First-principles data

Compound, Space group, System, Functional, Remark, Result, lab value
zinc-blende SiGe, No. 216, "substitutional arsenic impurity at the germanium site (As_Ge), 1 in 16", r2SCAN, -, substitution energy 0.69 eV, -
ScInSi₂O₇, No. 5, "substitutional tin impurity at the indium site (Sn_In), 1 in 4", PBE0, -, theoretical largest gap near EF 2.977 eV; theoretical energy gap between occupied and unoccupied states 1.942 eV; total spin magnetic moment of the cell 1 μ_B; highest spin magnetic moment among all atomic sites 0.180 μ_B, -
ZrSi5C6, R3, "neutral Si-on-C antisite (site 2 of 4), 24-atom cell", revPBE, -, theoretical largest gap near EF 0.905 eV; theoretical energy gap between occupied and unoccupied states 0.905 eV, -
AgPt, P4/mmm, -, rev-vdW-DF2, -, volume 16.4 Å^3/atom, -
NbOSe, No. 186, -, PBE, -, theoretical energy gap 0.00 eV, -
HfZrTi₂O₈, No. 38, -, PBE, doubtful, effective mass of electrons 1.05 m0, -
wurtzite InSb, -, -, MACE-MPA-0+D3(BJ) (machine-learned potential), -, formation energy per atom -0.04 eV per atom, InSb (F-43m): formation enthalpy = -30.5 kJ/mol (298.15 K)
Mo₄S₃Te₅, No. 6, "two-dimensional crystal, 1 layer", LDA, -, D(E) averaged from about 0.2 eV below to about 0.2 eV above EF 0.315 states/eV per atom, -
RbAgTiO₃, No. 15, -, PBEsol, doubtful, hole effective mass (harmonic mean over directions) 2.116 m0, -
InGaAs₂, No. 156, "(112̄0) slab, 8.4 Å film", PBEsol, -, ionization energy 5.16 eV, -
rock-salt ScN, Fm-3m, -, MACE-MPA-0 (machine-learned potential), -, Voigt–Reuss–Hill shear modulus 163.7 GPa; Hill Young's modulus EH 381.8 GPa; C11 384.1 GPa; C12 94.14 GPa; C44 177.4 GPa; VRH Poisson's ratio 0.167, -
NaCl-type YSe, -, "substitutional phosphorus impurity at the selenium site (P_Se), 25% P", rSCAN, doubtful, D(E) averaged from about 0.4 eV below to about 0.4 eV above EF 0.411 states/eV per atom, -
Ti₃SnO₈, No. 156, -, PBEsol, -, "relative permittivity εr (electronic contribution, averaged over directions) 2.873", -
Pt₂GeSi, No. 11, "(010) slab, 3.6 Å film", PBEsol, -, average nearest-neighbor distance 2.436 Å; vertical distance between the film's topmost and bottommost nuclei 2.985 Å; shortest interatomic distance d_min 2.402 Å, -
BiAsSeTe₂, No. 160, "two-dimensional crystal, 3 layers", r²SCAN+D4, doubtful, ionization energy 5.15 eV, -
2H-SnS2, P-3m1, "sheet, 2 layers", r²SCAN+D3(BJ), -, electron affinity χ 5.21 eV, SnS2 (P-3m1): electron affinity = 4.24 eV
Pb₅S₄Se, No. 12, "(010) slab, 8.6 Å film", rSCAN, doubtful: it includes the strain energy of another functional's geometry, surface energy per unit area 0.29 J/m², -
TaSi₃C₂Ge₂, No. 8, -, r2SCAN, -, D(E) averaged from about 0.4 eV below to about 0.4 eV above EF 0.236 states/eV per atom, -
InTe, No. 140, "(101) slab, 8.1 Å film", LDA, doubtful: it includes the strain energy of another functional's geometry, surface energy per unit area 0.49 J/m², -
Ge2SeS3, P1, -, LDA, doubtful, hole effective mass (harmonic mean over directions) 2.041 m0, -
In₃GaTe₂Se₂, No. 156, "neutral vacant gallium site (Va_Ga), 32-atom cell, from the pure elements", r2SCAN, doubtful: it includes the strain energy of another functional's geometry, defect formation enthalpy ΔHf 2.22 eV, -
Cs2TiPCl, P-6m2, -, r2SCAN, -, a-axis lattice constant 4.298 Å; unit-cell edge length c 11.64 Å, -
Pt3In2, P63/mmc, "(0001) surface, 6.9 Å film", PBEsol, -, average nearest-neighbor distance 2.700 Å; vertical distance between the film's topmost and bottommost nuclei 4.672 Å; shortest interatomic distance d_min 2.676 Å, -
L12 Fe3Ni, Pm-3m, "(111) surface, 4.0 Å film", PET-OMat-S (machine-learned potential), -, surface energy per unit area 2.14 J/m², -